Calculated properties

r2SCAN+rVV10 gives Tl3SbS4 (#217) (remark: without LO-TO splitting) a highest-frequency Γ mode without LO–TO splitting of 348 1/cm.